First-principles data

3C-SiC (space group F-43m), Zn on Si's site, neutral, 2 unpaired electrons by r²SCAN + T-matrix and Boltzmann transport (remark: this method missed its lab check; leaves out scattering by the defect's spin or reorientation; may not be converged in the phonon mesh; rough, as it's largely extrapolated to long waves; rough, as its spin state depends on the k-points) → lattice thermal conductivity at 300 K (1e21 defects/cm³) 74.3 W/(m K)